With harmonic transition-state theory on RPBE//rev-vdW-DF2, we obtain for the reaction Mo(cyclo[C(CHCH3)CHCHCHCHCH])(PhEt)* → Mo(PhEt)* + cyclo[C(CHCH3)CHCHCHCHCH]* on Mo(321) (PhEt: ethylbenzene) (remark: only an estimate, as no saddle converged) a log10 of the reverse rate constant in s⁻¹ at 300 °C, per site at unit coverages of -9.0.